First-principles data

At the PBE+U level, a neutral Zn vacancy in MgZnO2 (space group R-3m) (32-atom cell) shows a theoretical maximum bandgap in the neighbourhood of the Fermi energy of 2.554 eV and a theoretical energy gap between occupied and unoccupied states of 0.000 eV. When Mg0.5Zn0.5O (alloy) is measured, the band gap is 4.5 eV (film, metastable solid solution). At the GGA-PBEsol level, the (001) surface of MnP-type MoAs (space group Pnma) (6.4 Å film) shows a density of states N(E) averaged over approximately EF ± 0.2 eV of 0.994 states/eV per atom. According to PBE+rVV10L, the (001) surface of Pt (space group Fm-3m) (11.9 Å film) has a specific surface energy of 2.3 J m-2. Measurements on Pt (Fm-3m) find a mean surface energy of 2.28 J/m² (at the melting point). According to HSE06@PBE, the (110) surface of PbSnTe2 (space group P4/mmm) (16.2 Å film) has an electron affinity χ of 3.6 eV. At the HSE level, KRb₃Ni₂O₄ (space group Amm2, No. 38) shows a max. atomic spin moment ms of 1.414 μB. According to GGA-PBEsol, ScAlGa₂O₆ (space group Cm, No. 8) (remark: doubtful) has a reciprocal of the direction-averaged inverse hole effective mass of 2.326 m_e. At the PW91 level, a (010)-oriented surface of ScIn₂Cu₃O₆ (space group C2/m, No. 12) (14.8 Å slab) shows a theoretical band-gap energy of 0.8 eV. According to PBE+D3(BJ), In4Se3S (space group C2/m) has a theoretical band-gap energy of 0.5 eV. At the optB88-vdW level, Br substituting for Se in MgSe2 (space group P63/mmc) (1 in 16) shows a density of states N(E) averaged over approximately EF ± 0.4 eV of 0.237 states/eV per atom. According to DFT-LDA, fluorite-type cobalt disilicide (remark: doubtful: it includes the strain energy of another functional's geometry) has an E_form of -0.6 eV per atom. As measured, it has a formation enthalpy of -24.6 kcal/mol (298 K). According to PBE+D3(BJ), a sheet of ZrSSe (space group P6₃mc, No. 186) (2 ML) (remark: doubtful) has an ionization potential of 6.1 eV. At the GGA-PBEsol level, Pb substituting for Al (PbAl) in L12 yttrium trialuminide (1 of 24 replaced) shows a lattice parameter a of 4.247 Å, an avg. dopant–NN distance (12 neighbors) of 3.086 Å and a per-atom volume change ΔV/V0 of 1.817 %. According to MACE-MPA-0+D3(BJ) (machine-learned potential), a (100)-oriented surface of rutile-type zirconium dioxide (12.3 Å slab) has a specific surface energy of 1.3 J m-2. Experiment gives ZrO2 (amorphous) a mean surface energy of 0.7 J/m² (surface enthalpy, derived from calorimetric data). At the PBE+D3(BJ) level, a sheet of WSeTe (space group P3̄m1, No. 164) (3 ML) shows an average electron effective mass of 0.51 m_e. At the vdW-DF-cx level, titania (space group P6₂22, No. 180) shows an E_form of -3.2 eV per atom. In experiments on TiO2 (rutile, P42/mnm), the formation enthalpy is -932 kJ/mol (298 K). According to PW91, a (100)-oriented surface of rutile stannic oxide (9.6 Å slab) has an electron affinity χ of 6.7 eV. When SnO2 (P42/mnm) is measured, the electron affinity is 4.9 eV.